{"formula": "trigonal Ga4TeS3", "sg": "No. 156", "case": "As_Te center, 1/4 substitution", "xc": "r2SCAN+D3(BJ)", "lattice constant a [Å]": 3.655, "cell parameter along the c axis [Å]": 15.99, "avg. dopant–NN distance (3 neighbors) [Å]": 2.412, "relative change in volume per atom [%]": -2.232}
{"formula": "monoclinic RhRu5", "sg": "No. 12", "xc": "DFT-PBEsol", "volume [Å3/atom]": 13.3}
{"formula": "Ag2Cu3", "sg": "R-3m", "case": "(10-11) surface, 7.0 Å film", "xc": "r2SCAN+D4", "E_vac − E_F [eV]": 4.28}
{"formula": "monoclinic AlGaIn2Te4(100) surface", "sg": "No. 5", "case": "17.6 Å thin film", "xc": "hybrid DFT (HSE06)", "VBM depth below vacuum [eV]": 5.22}
{"formula": "tetragonal MgCa5(110) surface", "sg": "No. 123", "case": "8.4 Å thin film", "xc": "DFT (r2SCAN)", "surface formation energy [J/m^2]": 0.53}
{"formula": "hexagonal Nb3S4", "sg": "No. 176", "xc": "r2SCAN-L", "density of electronic states g(E) within roughly 0.4 eV on either side of the Fermi level [states/eV per atom]": 0.447}
{"formula": "Ga4AlP2As3", "sg": "P1", "case": "neutral Ga vacancy (site 3 of 4), 30-atom cell, from the pure elements", "xc": "LAK", "remark": "doubtful: it includes the strain energy of another functional's geometry", "ΔE_f [eV]": 4.41}
{"formula": "rhombohedral Pb3MgSe2Te2", "sg": "No. 160", "case": "Pb_Te× center (next to 6 Pb), 32-atom supercell, referenced to the pure elements", "xc": "DFT (LDA)", "remark": "doubtful: it includes the strain energy of another functional's geometry", "ΔE_f [eV]": 2.37}